Simulation summary

1. Ru (space group P63/mmc), jump of one solute Cr atom into a neighboring Ru vacancy, 2.64 Å jump with fractional vector 0.33, 0.67, 0.5: DFT (PBEsol) (remark: not checked against measurements) migration barrier 1.59 eV
2. molybdenum (space group Im-3m), hop of a single Cu impurity into an adjacent Mo vacancy, 2.73 Å jump with fractional vector 0.5, 0.5, 0.5: DFT (PBEsol) (remark: not checked against measurements) migration barrier 0.52 eV
3. Al3Sc (space group Pm-3m), jump of one host Sc atom into a neighboring Sc vacancy, 4.09 Å jump with fractional vector 1, 0, 0: r2SCAN meta-GGA (remark: not checked against measurements; may depend on the cell's size; another atom leaves its site on the way) migration barrier 5.32 eV
4. metallic rhodium (space group Fm-3m), hop of a single Sb impurity into an adjacent Rh vacancy, 2.69 Å jump with fractional vector 0, 0.5, 0.5: RPBE (remark: not checked against measurements) migration barrier 0.76 eV
5. pentamolybdenum trisilicide (space group I4/mcm), jump of one matrix molybdenum atom into an adjacent vacant molybdenum site, 2.72 Å jump with fractional vector 0.2, -0.2, 0, from the 16k Mo site to an equivalent one: DFT (PBEsol) (remark: not checked against measurements) migration barrier 2.30 eV
6. pentatitanium trisilicide (space group P6_3/mcm), jump of one matrix titanium atom into an adjacent vacant titanium site, 3.22 Å jump with fractional vector -0.25, 0.25, 0, from the 6g Ti site to an equivalent one: DFT (PBEsol) (remark: not checked against measurements; not relaxed in its magnetic state) migration barrier 2.12 eV
7. elemental silver (space group Fm-3m), hop of a single Ru impurity into an adjacent Ag vacancy, 2.9 Å jump with fractional vector 0, 0.5, 0.5: DFT (PBEsol) (remark: not checked against measurements; sensitive to the k-points; not relaxed in its magnetic state) migration barrier 1.17 eV
8. diplatinum silicide (space group I4/mmm), jump of one matrix silicon atom into an adjacent vacant silicon site, 4.08 Å jump with fractional vector -0.5, 0.5, -0.5: r2SCAN meta-GGA (remark: not checked against measurements; the jump passes through an intermediate minimum) migration barrier 3.88 eV
9. niobium trialuminide (space group I4/mmm), jump of one matrix aluminum atom into an adjacent vacant aluminum site, 2.88 Å jump with fractional vector -0.5, 0, -0.25, from the 2b Al site to the 4d Al site, D022 structure: DFT (PBEsol) (remark: not checked against measurements) migration barrier 0.83 eV, reverse migration barrier 1.21 eV
10. Al (space group Fm-3m), jump of one solute Co atom into a neighboring Al vacancy, 2.83 Å jump with fractional vector 0, 0.5, 0.5: r2SCAN meta-GGA (remark: not checked against measurements) migration barrier 1.19 eV
11. Al6Re (space group Cmcm), jump of one matrix aluminum atom into an adjacent vacant aluminum site, 2.66 Å jump with fractional vector 0.35, 0, 0, from the 8e Al site to an equivalent one: r2SCAN meta-GGA (remark: not checked against measurements) migration barrier 0.30 eV
12. YSi (space group Cmcm), jump of one host Si atom into a neighboring Si vacancy, 3.84 Å jump with fractional vector 0, 0, -1: RPBE (remark: not checked against measurements; not relaxed in its magnetic state) migration barrier 3.03 eV